{"compound": "carbon", "space_group": "Fd-3m", "method": "PBE", "Γ-point frequency of the computational cell's topmost phonon branch [cm^-1]": 1295}